First-principles data

When Co$_2$NiFe$_3$ in C2/m, #12 is calculated with DFT-LDA (remark: doubtful: it includes the strain energy of another functional's geometry), the mixing energy relative to NiFe and CoFe in the P4/mmm structure is 44.93 meV atom⁻¹.

When CoNi$_2$Fe$_3$ in C2/m, #12 is calculated with DFT-LDA (remark: doubtful: it includes the strain energy of another functional's geometry), the mixing energy relative to NiFe and CoFe in the P4/mmm structure is 12.68 meV atom⁻¹.